According to r²SCAN, an O atom (bonded to 1 Ga and 2 Zn; 3.39 Å from the defect) at interstitial H (charge -1; as a hydroxyl; nearest metals Zn at 2.2 Å, Zn at 2.5 Å, Ga at 2.5 Å, Ga at 2.7 Å and Ga at 2.7 Å) in amorphous oxide of Ga and Zn in the atomic ratio 2:1 (remark: not checked against measurements; a learned potential made the glass; the structure isn't a minimum in HSE06; metals trap two of the electrons; includes a lasting rearrangement of the glass; without the cell's charged background, about 0.2 eV higher per unit of positive charge; with the core hole its sign may differ) has an initial-state O 1s binding energy relative to the average for oxygen in the defect-free film of -0.67 eV and an initial-state contribution to the O 1s binding energy shift, referenced to the same atom with no defect present of -0.42 eV.
At the r²SCAN level, an O atom (bonded to 2 Ga and 1 Zn; 3.87 Å from the defect) at an O vacancy (charge 0; the missing O was bonded to 2 Ga and 1 Zn; nearest metals Ga at 1.5 Å, Ga at 1.6 Å, Zn at 1.9 Å, Ga at 3.5 Å and Zn at 3.5 Å) in amorphous In-Ga-Zn oxide (In:Ga:Zn = 1:3:2) (remark: not checked against measurements; a learned potential made the glass; with the core hole its sign may differ) shows an initial-state O 1s binding energy relative to the average for oxygen in the defect-free film of -0.08 eV and an initial-state contribution to the O 1s binding energy shift, referenced to the same atom with no defect present of -0.03 eV.
At the r²SCAN level, an O atom (bonded to 3 Ga; 1.81 Å from the defect) at interstitial H (charge -1; as a hydroxyl; nearest metals Ga at 2.4 Å, Ga at 2.5 Å, Ga at 2.5 Å, Ga at 2.7 Å and Ga at 2.8 Å) in amorphous oxide of In and Ga in the atomic ratio 1:5 (remark: not checked against measurements; a learned potential made the glass; metals trap two of the electrons, and in HSE06 such forms are almost never as stable as charge +1; without the cell's charged background, about 0.2 eV higher per unit of positive charge; with the core hole its sign may differ) shows an initial-state O 1s binding energy relative to the average for oxygen in the defect-free film of -0.18 eV and an initial-state contribution to the O 1s binding energy shift, referenced to the same atom with no defect present of 0.08 eV.
At the r²SCAN level, an O atom (bonded to 3 Ga; 1.94 Å from the defect) at interstitial H (charge +1; as a hydroxyl; nearest metals Ga at 2.4 Å, Ga at 2.6 Å, In at 2.7 Å, Ga at 2.8 Å and Ga at 3.0 Å) in amorphous In-Ga-Zn-O (In:Ga:Zn = 2:3:1) (remark: not checked against measurements; a learned potential made the glass; without the cell's charged background, about 0.2 eV higher per unit of positive charge; with the core hole its sign may differ) shows an initial-state O 1s binding energy relative to the average for oxygen in the defect-free film of 0.72 eV and an initial-state contribution to the O 1s binding energy shift, referenced to the same atom with no defect present of 0.20 eV.
At the r²SCAN level, an O atom (bonded to 2 In and 1 Ga; to 2 In, 1 Ga and 1 Zn without the defect; 3.07 Å from the defect) at an O vacancy (charge +2; the missing O was bonded to 2 Ga and 1 Zn; nearest metals Zn at 2.0 Å, Ga at 2.4 Å, Ga at 3.0 Å, Zn at 3.5 Å and In at 3.6 Å) in amorphous In-Ga-Zn-O (In:Ga:Zn = 1:4:1) (remark: not checked against measurements; a learned potential made the glass; without the cell's charged background, about 0.2 eV higher per unit of positive charge; with the core hole its sign may differ) shows an initial-state O 1s binding energy relative to the average for oxygen in the defect-free film of 0.08 eV and an initial-state contribution to the O 1s binding energy shift, referenced to the same atom with no defect present of -0.17 eV.
According to r²SCAN, an O atom (bonded to 3 In and 1 Zn; 2.74 Å from the defect) at an O vacancy holding one H (charge +1; as H on metal; the missing O was bonded to 3 In; nearest metals In at 1.9 Å, In at 2.0 Å, In at 2.1 Å, In at 3.6 Å and In at 3.7 Å) in amorphous oxide of In and Zn in the atomic ratio 5:1 (remark: not checked against measurements; a learned potential made the glass; without the cell's charged background, about 0.2 eV higher per unit of positive charge; with the core hole its sign may differ) has an initial-state O 1s binding energy relative to the average for oxygen in the defect-free film of 0.14 eV and an initial-state contribution to the O 1s binding energy shift, referenced to the same atom with no defect present of 0.30 eV.
According to r²SCAN, an O atom (bonded to 1 In and 3 Zn; 3.15 Å from the defect) at an O vacancy with one H 2.7 Å away (charge -1; as H on metal; the missing O was bonded to 4 Zn; the metals nearest to the vacant site are Zn at 1.6 Å, Zn at 1.7 Å, Zn at 1.7 Å, Zn at 2.8 Å and Zn at 3.1 Å) in amorphous oxide of In and Zn in the atomic ratio 1:5 (remark: not checked against measurements; a learned potential made the glass; metals trap two of the electrons, and in HSE06 such forms are almost never as stable as charge +1; without the cell's charged background, about 0.2 eV higher per unit of positive charge; with the core hole its sign may differ) has an initial-state O 1s binding energy relative to the average for oxygen in the defect-free film of -0.19 eV and an initial-state contribution to the O 1s binding energy shift, referenced to the same atom with no defect present of -0.10 eV.
According to r²SCAN, an O atom (bonded to 3 In and 1 Zn; 3.84 Å from the defect) at an O vacancy (charge +2; the missing O was bonded to 2 In and 2 Zn; nearest metals In at 2.4 Å, In at 2.4 Å, Zn at 2.6 Å, Zn at 3.4 Å and Zn at 3.5 Å) in amorphous In-Ga-Zn-O (In:Ga:Zn = 2:1:3) (remark: not checked against measurements; a learned potential made the glass; without the cell's charged background, about 0.2 eV higher per unit of positive charge; with the core hole its sign may differ) has an initial-state O 1s binding energy relative to the average for oxygen in the defect-free film of 0.11 eV and an initial-state contribution to the O 1s binding energy shift, referenced to the same atom with no defect present of 0.16 eV.
According to r²SCAN, an O atom (bonded to 4 In; 3.90 Å from the defect) at interstitial H (charge +1; as a hydroxyl; nearest metals In at 2.3 Å, In at 2.5 Å, In at 2.8 Å, In at 2.8 Å and In at 2.8 Å) in amorphous oxide of In and Ga in the atomic ratio 2:1 (remark: not checked against measurements; a learned potential made the glass; without the cell's charged background, about 0.2 eV higher per unit of positive charge; with the core hole its sign may differ) has an initial-state O 1s binding energy relative to the average for oxygen in the defect-free film of -0.36 eV and an initial-state contribution to the O 1s binding energy shift, referenced to the same atom with no defect present of -0.07 eV.
According to r²SCAN, an O atom (neighbours In at 2.09 Å (which has 4 O), In at 2.12 Å (5 O), Zn at 2.17 Å (4 O), In at 2.18 Å (5 O); 2.32 Å from the defect) at an O vacancy (charge +2; the missing O was bonded to 2 In, 1 Ga and 1 Zn; nearest metals Ga at 2.1 Å, Zn at 2.4 Å, In at 2.4 Å, In at 2.7 Å and Ga at 3.0 Å) in amorphous In-Ga-Zn-O (In:Ga:Zn = 2:1:2) (remark: not checked against measurements; a learned potential made the glass; includes a lasting rearrangement of the glass; without the cell's charged background, about 0.2 eV higher per unit of positive charge; with the core hole its sign may differ) has an initial-state O 1s binding energy relative to the average for oxygen in the defect-free film of 0.61 eV and an initial-state contribution to the O 1s binding energy shift, referenced to the same atom with no defect present of 0.50 eV.
At the r²SCAN level, an O atom (bonded to 2 In and 1 Ga; 2.99 Å from the defect) at an O vacancy with one H 3.2 Å away (charge -1; as H on metal; the missing O was bonded to 1 In, 1 Ga and 1 Zn; the metals nearest to the vacant site are In at 1.7 Å, In at 2.0 Å, In at 2.3 Å, Zn at 2.3 Å and Zn at 3.7 Å) in amorphous In-Ga-Zn-O (In:Ga:Zn = 5:1:6) (remark: not checked against measurements; a learned potential made the glass; the structure isn't a minimum in HSE06; metals trap two of the electrons, and in HSE06 such forms are almost never as stable as charge +1; without the cell's charged background, about 0.2 eV higher per unit of positive charge; with the core hole its sign may differ) shows an initial-state O 1s binding energy relative to the average for oxygen in the defect-free film of -0.17 eV and an initial-state contribution to the O 1s binding energy shift, referenced to the same atom with no defect present of -0.06 eV.
According to r²SCAN, an O atom (bonded to 1 In, 1 Ga and 1 Zn; 3.58 Å from the defect) at an O vacancy holding one H (charge -1; as H on metal; the missing O was bonded to 2 In and 2 Zn; nearest metals In at 1.7 Å, In at 2.1 Å, Zn at 2.3 Å, Zn at 2.3 Å and In at 3.2 Å) in amorphous In-Ga-Zn-O (In:Ga:Zn = 4:2:3) (remark: not checked against measurements; a learned potential made the glass; metals trap two of the electrons, and in HSE06 such forms are almost never as stable as charge +1; without the cell's charged background, about 0.2 eV higher per unit of positive charge; with the core hole its sign may differ) has an initial-state O 1s binding energy relative to the average for oxygen in the defect-free film of -0.24 eV and an initial-state contribution to the O 1s binding energy shift, referenced to the same atom with no defect present of -0.27 eV.
According to r²SCAN, an O atom (neighbours Ga at 1.90 Å (which has 4 O), Zn at 1.97 Å (4 O), Zn at 1.98 Å (4 O), Zn at 2.06 Å (3 O); 2.71 Å from the defect) at an O vacancy holding one H (charge +1; as H on metal; the missing O was bonded to 4 Zn; nearest metals Zn at 2.0 Å, Zn at 2.0 Å, Zn at 2.9 Å, Zn at 2.9 Å and Zn at 3.3 Å) in amorphous In-Ga-Zn-O (In:Ga:Zn = 1:3:6) (remark: not checked against measurements; a learned potential made the glass; without the cell's charged background, about 0.2 eV higher per unit of positive charge; with the core hole its sign may differ) has an initial-state O 1s binding energy relative to the average for oxygen in the defect-free film of 0.64 eV and an initial-state contribution to the O 1s binding energy shift, referenced to the same atom with no defect present of 0.37 eV.
According to r²SCAN, an O atom (bonded to 2 In and 2 Zn; 3.94 Å from the defect) (the higher in shift of 2 such) at an O vacancy holding two H (charge +2; as one H on metal and a hydroxyl; the missing O was bonded to 2 In and 2 Zn; nearest metals In at 2.1 Å, Zn at 2.1 Å, Zn at 2.4 Å, In at 2.8 Å and Zn at 3.0 Å) in amorphous In-Zn oxide (In:Zn = 1:2) (remark: not checked against measurements; a learned potential made the glass; without the cell's charged background, about 0.2 eV higher per unit of positive charge; with the core hole its sign may differ) has an initial-state O 1s binding energy relative to the average for oxygen in the defect-free film of 0.03 eV and an initial-state contribution to the O 1s binding energy shift, referenced to the same atom with no defect present of 0.09 eV.
At the r²SCAN level, an O atom (bonded to 4 In; 2.47 Å from the defect) at an O vacancy (charge +2; the missing O was bonded to 4 In; nearest metals In at 2.1 Å, In at 2.2 Å, In at 2.5 Å, In at 2.7 Å and In at 3.0 Å) in amorphous In-Ga-Zn-O (In:Ga:Zn = 10:1:1) (remark: not checked against measurements; a learned potential made the glass; includes a lasting rearrangement of the glass; without the cell's charged background, about 0.2 eV higher per unit of positive charge; with the core hole its sign may differ) shows an initial-state O 1s binding energy relative to the average for oxygen in the defect-free film of 0.47 eV and an initial-state contribution to the O 1s binding energy shift, referenced to the same atom with no defect present of 0.24 eV.
According to r²SCAN, an O atom (bonded to 4 Zn; 2.64 Å from the defect) at an O vacancy (charge +2; the missing O was bonded to 4 Zn; nearest metals Zn at 1.9 Å, Zn at 2.2 Å, Zn at 2.4 Å, Zn at 2.7 Å and Zn at 2.9 Å) in amorphous In-Ga-Zn-O (In:Ga:Zn = 1:1:2) (remark: not checked against measurements; a learned potential made the glass; without the cell's charged background, about 0.2 eV higher per unit of positive charge; with the core hole its sign may differ) has an initial-state O 1s binding energy relative to the average for oxygen in the defect-free film of 0.56 eV and an initial-state contribution to the O 1s binding energy shift, referenced to the same atom with no defect present of 0.51 eV.
According to r²SCAN, an O atom (bonded to 3 Ga; 2.63 Å from the defect) at interstitial H (charge +1; as a hydroxyl; nearest metals Ga at 2.4 Å, Ga at 2.4 Å, Ga at 2.8 Å, Ga at 3.0 Å and Ga at 3.1 Å) in amorphous oxide of Ga and Zn in the atomic ratio 5:1 (remark: not checked against measurements; a learned potential made the glass; without the cell's charged background, about 0.2 eV higher per unit of positive charge; with the core hole its sign may differ) has an initial-state O 1s binding energy relative to the average for oxygen in the defect-free film of -0.03 eV and an initial-state contribution to the O 1s binding energy shift, referenced to the same atom with no defect present of 0.05 eV.
According to r²SCAN, an O atom (bonded to 3 In and 1 Zn; 3.00 Å from the defect) at interstitial H (charge -1; as H on metal; nearest metals In at 1.8 Å, In at 1.8 Å, In at 3.2 Å, In at 3.5 Å and In at 3.6 Å) in amorphous oxide of In and Zn in the atomic ratio 2:1 (remark: not checked against measurements; a learned potential made the glass; usually not the lowest form at this charge; includes a lasting rearrangement of the glass; without the cell's charged background, about 0.2 eV higher per unit of positive charge; with the core hole its sign may differ) has an initial-state O 1s binding energy relative to the average for oxygen in the defect-free film of -0.14 eV and an initial-state contribution to the O 1s binding energy shift, referenced to the same atom with no defect present of 0.07 eV.
At the r²SCAN level, an O atom (bonded to 4 In; 3.20 Å from the defect) at interstitial H (charge -1; as H on metal; nearest metals In at 1.9 Å, In at 2.7 Å, In at 2.9 Å, In at 3.1 Å and In at 3.2 Å) in amorphous-phase In2O3 (remark: not checked against measurements; a learned potential made the glass; usually not the lowest form at this charge; without the cell's charged background, about 0.2 eV higher per unit of positive charge; with the core hole its sign may differ) shows an initial-state O 1s binding energy relative to the average for oxygen in the defect-free film of -0.08 eV and an initial-state contribution to the O 1s binding energy shift, referenced to the same atom with no defect present of -0.05 eV.
At the r²SCAN level, an O atom (bonded to 1 In and 3 Zn; 3.14 Å from the defect) at an O vacancy with one H 3.2 Å away (charge -1; as H on metal; the missing O was bonded to 4 Zn; the metals nearest to the vacant site are Zn at 1.5 Å, Zn at 1.6 Å, Zn at 2.0 Å, Zn at 2.7 Å and Zn at 3.2 Å) in amorphous oxide of In and Zn in the atomic ratio 1:3 (remark: not checked against measurements; a learned potential made the glass; it may ionize in a larger cell; metals trap two of the electrons, and in HSE06 such forms are almost never as stable as charge +1; without the cell's charged background, about 0.2 eV higher per unit of positive charge; with the core hole its sign may differ) shows an initial-state O 1s binding energy relative to the average for oxygen in the defect-free film of -0.38 eV and an initial-state contribution to the O 1s binding energy shift, referenced to the same atom with no defect present of -0.23 eV.
At the r²SCAN level, an O atom (bonded to 2 In and 2 Zn; 2.68 Å from the defect) at interstitial H (charge -1; as a hydroxyl; nearest metals Zn at 2.3 Å, In at 2.5 Å, Zn at 2.5 Å, Zn at 2.7 Å and In at 3.0 Å) in amorphous oxide of In and Zn in the atomic ratio 1:1 (remark: not checked against measurements; a learned potential made the glass; it may ionize in a larger cell; metals trap two of the electrons, and in HSE06 such forms are almost never as stable as charge +1; includes a lasting rearrangement of the glass; without the cell's charged background, about 0.2 eV higher per unit of positive charge; with the core hole its sign may differ) shows an initial-state O 1s binding energy relative to the average for oxygen in the defect-free film of -0.06 eV and an initial-state contribution to the O 1s binding energy shift, referenced to the same atom with no defect present of -0.19 eV.
At the r²SCAN level, an O atom (bonded to 2 Ga and 1 Zn; 3.15 Å from the defect) at interstitial H (charge -1; as a hydroxyl; nearest metals Ga at 2.5 Å, Zn at 2.6 Å, Zn at 2.8 Å, Zn at 2.8 Å and Ga at 3.1 Å) in amorphous oxide of Ga and Zn in the atomic ratio 1:1 (remark: not checked against measurements; a learned potential made the glass; metals trap two of the electrons; includes a lasting rearrangement of the glass; without the cell's charged background, about 0.2 eV higher per unit of positive charge; with the core hole its sign may differ) shows an initial-state O 1s binding energy relative to the average for oxygen in the defect-free film of -0.26 eV and an initial-state contribution to the O 1s binding energy shift, referenced to the same atom with no defect present of -0.18 eV.
At the r²SCAN level, an O atom (bonded to 1 In, 1 Ga and 1 Zn; 3.26 Å from the defect) at interstitial H (charge -1; as H on metal; nearest metals Zn at 1.6 Å, Zn at 1.8 Å, Zn at 2.9 Å, In at 3.3 Å and Ga at 3.5 Å) in amorphous In-Ga-Zn-O (In:Ga:Zn = 1:2:1) (remark: not checked against measurements; a learned potential made the glass; usually not the lowest form at this charge; includes a lasting rearrangement of the glass; without the cell's charged background, about 0.2 eV higher per unit of positive charge; with the core hole its sign may differ) shows an initial-state O 1s binding energy relative to the average for oxygen in the defect-free film of -0.18 eV and an initial-state contribution to the O 1s binding energy shift, referenced to the same atom with no defect present of 0.06 eV.
At the r²SCAN level, an O atom (bonded to 1 Ga and 3 Zn; 2.60 Å from the defect) at an O vacancy holding one H (charge -1; as H on metal; the missing O was bonded to 4 Zn; nearest metals Zn at 1.8 Å, Zn at 1.8 Å, Zn at 2.0 Å, Zn at 2.2 Å and Ga at 3.1 Å) in amorphous oxide of Ga and Zn in the atomic ratio 1:2 (remark: not checked against measurements; a learned potential made the glass; it may ionize in a larger cell; metals trap two of the electrons, and in HSE06 such forms are almost never as stable as charge +1; without the cell's charged background, about 0.2 eV higher per unit of positive charge; with the core hole its sign may differ) shows an initial-state O 1s binding energy relative to the average for oxygen in the defect-free film of 0.16 eV and an initial-state contribution to the O 1s binding energy shift, referenced to the same atom with no defect present of -0.33 eV.
At the r²SCAN level, an O atom (bonded to 2 In and 1 Ga; 2.33 Å from the defect) at interstitial H (charge +1; as a hydroxyl; nearest metals Ga at 2.3 Å, Ga at 2.6 Å, In at 2.7 Å, Zn at 3.2 Å and In at 3.2 Å) in amorphous In-Ga-Zn-O (In:Ga:Zn = 4:1:1) (remark: not checked against measurements; a learned potential made the glass; without the cell's charged background, about 0.2 eV higher per unit of positive charge; with the core hole its sign may differ) shows an initial-state O 1s binding energy relative to the average for oxygen in the defect-free film of -0.24 eV and an initial-state contribution to the O 1s binding energy shift, referenced to the same atom with no defect present of -0.45 eV.
According to r²SCAN, an O atom (bonded to 1 In and 2 Ga; 3.13 Å from the defect) at an O vacancy (charge +2; the missing O was bonded to 3 In and 1 Ga; nearest metals Ga at 2.3 Å, In at 2.3 Å, In at 2.4 Å, In at 2.7 Å and Ga at 2.9 Å) in amorphous oxide of In and Ga in the atomic ratio 1:2 (remark: not checked against measurements; a learned potential made the glass; without the cell's charged background, about 0.2 eV higher per unit of positive charge; with the core hole its sign may differ) has an initial-state O 1s binding energy relative to the average for oxygen in the defect-free film of -0.26 eV and an initial-state contribution to the O 1s binding energy shift, referenced to the same atom with no defect present of -0.04 eV.
At the r²SCAN level, an O atom (bonded to 2 In and 1 Ga; 3.73 Å from the defect) at interstitial H (charge +1; as a hydroxyl; nearest metals Ga at 2.4 Å, Ga at 2.5 Å, Ga at 2.5 Å, Ga at 2.6 Å and In at 3.2 Å) in amorphous oxide of In and Ga in the atomic ratio 1:1 (remark: not checked against measurements; a learned potential made the glass; without the cell's charged background, about 0.2 eV higher per unit of positive charge; with the core hole its sign may differ) shows an initial-state O 1s binding energy relative to the average for oxygen in the defect-free film of -0.08 eV and an initial-state contribution to the O 1s binding energy shift, referenced to the same atom with no defect present of 0.15 eV.
According to r²SCAN, an O atom (bonded to 2 In and 1 Ga; 1.76 Å from the defect) at interstitial H (charge +1; as a hydroxyl; nearest metals Zn at 2.3 Å, Zn at 2.5 Å, Ga at 2.7 Å, Ga at 3.0 Å and In at 3.0 Å) in a-InGaZnO4 (cooling rate 270 K/ps) (remark: not checked against measurements; a learned potential made the glass; without the cell's charged background, about 0.2 eV higher per unit of positive charge; with the core hole its sign may differ) has an initial-state O 1s binding energy relative to the average for oxygen in the defect-free film of 0.18 eV and an initial-state contribution to the O 1s binding energy shift, referenced to the same atom with no defect present of 0.38 eV.
At the r²SCAN level, an O vacancy holding one H (charge +1) in amorphous oxide of Ga and Zn in the atomic ratio 1:5 (remark: not checked against measurements; a learned potential made the glass; without the cell's charged background, about 0.2 eV higher per unit of positive charge; with the core hole its sign may differ; some sites include a lasting rearrangement of the glass) shows an initial-state O 1s binding energy shift (averaged over O atoms within 4 Å of the defect, relative to the same atoms in the defect-free structure, mean of 22 sites) of 0.10 eV, an initial-state O 1s binding energy shift (averaged over O atoms within 4 Å of the defect, relative to the same atoms in the defect-free structure, minimum of 22 sites) of -0.20 eV and an initial-state O 1s core-electron binding energy shift (ΔCEBE) from the same atoms in the defect-free host, averaged over O within 4 Å of the defect, maximum of 22 sites sampled of 0.28 eV.
At the r²SCAN level, an O atom (bonded to 2 In and 1 Ga; 3.92 Å from the defect) at an O vacancy (charge 0; the missing O was bonded to 1 In, 1 Ga and 1 Zn; nearest metals Zn at 2.1 Å, In at 2.3 Å, Ga at 2.5 Å, Ga at 2.6 Å and Zn at 3.2 Å) in amorphous In-Ga-Zn-O (In:Ga:Zn = 3:2:1) (remark: not checked against measurements; a learned potential made the glass; with the core hole its sign may differ) shows an initial-state O 1s binding energy relative to the average for oxygen in the defect-free film of -0.34 eV and an initial-state contribution to the O 1s binding energy shift, referenced to the same atom with no defect present of 0.13 eV.
At the r²SCAN level, an O atom (bonded to 4 Ga; 2.97 Å from the defect) at interstitial H (charge -1; as H on metal; nearest metals Ga at 1.6 Å, Ga at 2.0 Å, Ga at 2.7 Å, Ga at 2.9 Å and Ga at 2.9 Å) in amorphous Ga2O3 (remark: not checked against measurements; a learned potential made the glass; usually not the lowest form at this charge; without the cell's charged background, about 0.2 eV higher per unit of positive charge; with the core hole its sign may differ) shows an initial-state O 1s binding energy relative to the average for oxygen in the defect-free film of 0.00 eV and an initial-state contribution to the O 1s binding energy shift, referenced to the same atom with no defect present of -0.18 eV.